* NiCo3O8 [R-3m]: r2SCAN+U+rVV10 C11 356 GPa, C12 97.8 GPa, C13 22.4 GPa, C33 51.5 GPa, C44 11.3 GPa, C14 4.1 GPa
* monoclinic Ag2 Cr1 S6 V2 [#12]: r2SCAN meta-GGA C44 2.4 GPa, C55 2.3 GPa, C66 38.8 GPa, C15 -0.1 GPa, C25 2.2 GPa, C35 0.6 GPa
* tetragonal C16H16BLiO20 [#82]: r2SCAN+rVV10 C16 0.8 GPa
* Ba2AgP2 [C2/m]: r2SCAN+rVV10 C11 86.4 GPa, C12 27.4 GPa, C13 40.0 GPa, C22 104 GPa, C23 31.6 GPa, C33 84.2 GPa
* monoclinic C6 Ta5 V1 [#12]: r2SCAN meta-GGA C11 606 GPa, C12 163 GPa, C13 188 GPa, C22 595 GPa, C23 184 GPa, C33 573 GPa
* monoclinic C7H4N2O2Se [#4]: r2SCAN+rVV10 C46 0.8 GPa
* hexagonal As1 Ga2 Hf6 [#189]: r2SCAN meta-GGA C11 233 GPa, C12 69.7 GPa, C13 103 GPa, C33 191 GPa, C44 95.4 GPa
* orthorhombic Ga1 Ta6 W5 [#71]: r2SCAN meta-GGA C44 97.7 GPa, C55 93.2 GPa, C66 89.7 GPa
* CaNb3O6 [Immm]: r2SCAN meta-GGA C11 262 GPa, C12 107 GPa, C13 118 GPa, C22 362 GPa, C23 123 GPa, C33 363 GPa
* tetragonal Ag7 In1 Sr2 [#115]: r2SCAN meta-GGA C11 59.8 GPa, C12 48.2 GPa, C13 56.4 GPa, C33 85.3 GPa, C44 16.9 GPa, C66 15.1 GPa
* triclinic C12H11ClN4O [#2]: r2SCAN+rVV10 C45 4.2 GPa, C46 -0.5 GPa, C56 -4.5 GPa
* BiCu2GaSe4 [I-42m]: r2SCAN+rVV10 (remark: elastically unstable) C11 75.6 GPa, C12 61.2 GPa, C13 53.7 GPa, C33 70.4 GPa, C44 -3.8 GPa, C66 6.9 GPa